Computed values

[DFT-HSE06] O vacancy in amorphous In–Y–O with a cation ratio In:Y of 5:1, site-averaged (5 sites, 4 In per O site), E_F = CBM, vs ½O₂ (remark: a learned potential made the glass; not checked against measurements; some of its traps are shallow in r2SCAN, and may ionise in a larger cell; at some sites another trap is over 1 eV lower): formation energy at charge 0 = 3.29 eV